DFT results

compound & theory & remark & E$_{TS}$ − E$_{IS}$, with the adsorbed reactant as initial state [eV] & TS energy vs. gas-phase reactant [eV] \\
\hline
*C$_2$H$_2$ → *CHC + *H over Ru(0001) & rev-vdW-DF2 & this method missed its lab check & 0.68 & -2.54 \\
reaction Mo((CH3)3CN)2(N(CH3)2)2* → Mo((CH3)3CN)2(CH3NCH2)(N(CH3)2)* + H* on Mo(111) & rev-vdW-DF2 & this method missed its lab check & 0.12 & -4.65 \\